Computed values

* As-site Ga near the Al2O3/GaAs(001) interface with arsenic-terminated GaAs, 1.5 Å into the GaAs from interface 2, the lower As-terminated (001) face of GaAs against Al2O3, at a site bonded to 1 Al + 1 As + 2 Ga: HISS (remark: one site in one model; a metastable level in HSE06; includes a wider rearrangement of the stack; not converged with the cell's size; the same calculation in HSE06 missed its lab check) thermodynamic charge transition level ε(+2/+1) referenced to the GaAs valence band maximum 0.56 eV, thermodynamic charge transition level ε(+1/0) referenced to the GaAs valence band maximum 0.46 eV